At the rev-vdW-DF2 level, CsAu3 (P-62m) shows an energy of formation of -0.20 eV per atom.
At the r2SCAN level, PKU-5 (Al4B6O15) shows an energy of formation of -2.88 eV per atom.
At the r2SCAN level, Mg2TiN2 (P-3m1) (spin-orbit: if heavy) shows a logarithmic mean energy of the phonons that couple of 38.4 meV, a London penetration depth without defects in r2SCAN, with any correction for spin-orbit coupling of 55 nm, a coherence length without defects in r2SCAN, with any correction for spin-orbit coupling of 1676 nm and a product of λ and the phonons' mean square energy in r2SCAN, with any correction for spin-orbit coupling of 805 meV².
At the r2SCAN level, Hf2GeSiTe2 (Pccm) shows a resistivity at 300 K of 17.2 μΩ cm.
According to r2SCAN, the (113) face of MgZnCl4 (P2/m) has a surface energy of 0.13 J/m².
At the r2SCAN level, NbFeRuAl (P4/nmm) shows a net moment of 0.00 μB per atom.
At the the Boltzmann equation for a metal (on r2SCAN's electron-phonon coupling, with PBEsol's spin-orbit correction) level, HfCoAl2 (Cmcm) shows a mean free path of electrons at 300 K in r2SCAN, with any correction for spin-orbit coupling of 6.4 nm, a phonon-limited resistivity at 300 K in r2SCAN, with any correction for spin-orbit coupling of 27.96 μΩ cm, a resistivity at 300 K of a square wire 8 nm wide in r2SCAN, with any correction for spin-orbit coupling of 25.4 μΩ cm, a Drude lifetime of the electrons at 300 K of 11.8 fs, a ratio of the highest to the lowest resistivity by direction in r2SCAN, with any correction for spin-orbit coupling of 2.91 and a phonon-limited resistivity at 300 K along the best direction in r2SCAN, with any correction for spin-orbit coupling of 17.42 μΩ cm.
According to HSE06, HgGe2Si20P6H6 (R-3) has a computed least direct gap of 2.22 eV.
According to r2SCAN+rVV10, the (110) face of CsNaPdP2 (Cmcm) has an ionization potential of 2.10 eV.
At the a learned potential, on a structure that the potential relaxed and DFT didn't level, LuTa2O2N3 (Cmcm) shows a volume by a learned potential, on a structure that it relaxed and DFT didn't of 13.45 Å³ per atom, a formation energy by a learned potential, on a structure that it relaxed and DFT didn't of -2.126 eV per atom and an energy above rivals by a learned potential, on a structure that it relaxed and DFT didn't of 55 meV per atom.
At the r2SCAN level, the (301) face of V2C (divanadium carbide) (Pnma) shows a work function of 4.49 eV.
According to r2SCAN, Hf4C3 (R-3m) (no spin) has a density of 12.51 g/cm³, a cohesive energy of 7.90 eV/atom and a states at Fermi level of 0.373 per eV per atom.
In experiments on B2O3 (amorphous), the linear thermal expansion coefficient is 15.1 10⁻⁶/K and the Grüneisen parameter is 0.35 (293 K). According to r2SCAN, quasi-harmonic to first order, β-boron oxide (Cmc2_1) has a mean linear thermal expansion at 300 K by r2SCAN of 3.7 10⁻⁶/K, a mean linear thermal expansion from 300 to 1000 K by r2SCAN of 6.4 10⁻⁶/K, a mean Grüneisen parameter at 300 K by r2SCAN of 0.76 and a thermal pressure coefficient at 300 K by r2SCAN of 1.88 MPa/K.
At the r2SCAN+rVV10 level, Sn2S3 (tin sesquisulfide) (R-3m) shows a width of the clear window above the lowest plasmon of 0.00 eV, a width of the hyperbolic range of photon energy of 0.29 eV, a chroma C* of 8, a lightness L* of 61, a redness a* of -1 and a yellowness b* of -7.
According to HSE06, LiMg2AlSe4 (I-42m) (temperature: 300) has a lattice thermal conductivity in its best direction at 300 K by the Boltzmann equation in HSE06 of 13.16 W/(m K), a mean lattice thermal conductivity with one isotope of each element at 300 K by the Boltzmann equation in HSE06 of 11.80 W/(m K), a share of the heat-carrying phonons' scattering that is by four-phonon collisions at 300 K by the Boltzmann equation in HSE06 of 12.1 %, a free path beyond which half of the heat is carried at 300 K by the Boltzmann equation in HSE06 of 116.5 nm, a lattice thermal conductivity along a at 300 K by the Boltzmann equation in HSE06 of 10.27 W/(m K) and a lattice thermal conductivity along b at 300 K by the Boltzmann equation in HSE06 of 10.27 W/(m K).
According to r2SCAN, Sm4Ti3O12 (R-3) has a bulk modulus of 178 GPa.